Simulation summary

1. Ta3Mo5 (space group I4mm): PET-OMAD-S (machine-learned potential) (remark: without LO-TO splitting) highest zone-center phonon frequency 248 cm⁻¹
2. BiGaTeO<sub>6</sub> (space group P312, No. 149): DFT-PBEsol (remark: without LO-TO splitting) highest zone-center phonon frequency 676 cm⁻¹
3. VCr2Pt8 (space group Immm): MACE-MPA-0 (machine-learned potential) (remark: without LO-TO splitting) highest zone-center phonon frequency 232 cm⁻¹
4. Mg<sub>2</sub>Cd<sub>3</sub>Se<sub>2</sub>Te<sub>3</sub> (space group Cm, No. 8): PET-MAD-S 1.6 (machine-learned potential) (remark: without LO-TO splitting) highest zone-center phonon frequency 282 cm⁻¹